| crystal | symmetry | method | volume [Å³/atom] |
|---|---|---|---|
| Zn4SiGeO8 | F-43m, no. 216 | DFT (PBEsol) | 10.0 |
| La2Lu2S4TeSe | C2, no. 5 | DFT (r2SCAN) | 30.8 |
| ordered CdS0.75Te0.25 | P-4m2, no. 115 | Stillinger-Weber (force field) | 26.9 |
| SrCuPdGa2 | I-4m2, no. 119 | DFT (PBEsol) | 19.2 |